First-principles data

Within PBEsol, the band of the Hf-O stretch of OH bonded to Hf (one mode per cell) at the reacting site before the step Hf-O-H* + Ti(OMe)4 → Hf-O-Ti(OMe)3* + MeOH (earlier: HfCl4 binds at O-H and loses Cl as HCl, then H2O replaces the grafted group's Cl with OH, releasing HCl (three times)) on hydroxylated (101) face of α-cristobalite SiO2 with 4.9 OH nm⁻² present as single silanols (supercell cross-section 1.6 nm²) is found to have a bond length averaged over the stretching bonds of 1.915 Å.